compound; space group; case; theory; remark; result
Ca6 O8 Ti1; Fm-3m, #225; -; DFT-HSE06; -; energy of the cheapest swap of two unlike atoms 2.25 eV
Ag16 Al1 B15 Se32; I-4, #82; -; DFT-r2SCAN; -; "density 5.93 g/cm³; energy above competing phases 58 meV/atom; cohesive energy 3.65 eV/atom"
F2 O1 Te1; P21, #4; -; r2SCAN+rVV10; -; formation energy -1.87 eV/atom
cobalt distannide; C2/m, #12; -; DFT-r2SCAN; -; "density 7.62 g/cm³; energy above competing phases 83 meV/atom; cohesive energy 3.67 eV/atom; states at Fermi level 0.21 per eV per atom"
C3 N1 Zr4; R-3m, #166; -; DFT-PBEsol; -; bulk modulus 243 GPa
olivine-type NaHoGeO4; -; -; DFT-r2SCAN; -; "density 5.64 g/cm³; energy above competing phases -35 meV/atom"
Ge1 Nb1; P213, #198; oxygen at an interstitial site; DFT-r2SCAN; with a doubt in its output; binding energy of one added O atom 2.08 eV
MgCrTi(PO4)3; R3c; (01-12) surface; r2SCAN+U; -; surface energy 0.89 J/m2
AgBiTe2; R-3m; -; DFT-r2SCAN; -; bulk modulus 51 GPa
Mo8 O32 W1 Zr7; I-42m, #121; -; r2SCAN+U; -; calculated band gap 2.34 eV
Ca4ZrN4; P-1; -; DD-r2SCANH with spin-orbit coupling; -; excess of the least direct gap over the band gap by DD-r2SCANH 0.09 eV
Al32 O1; P-43m, #215; non-spin-polarized; DFT-r2SCAN; -; formation energy -0.11 eV/atom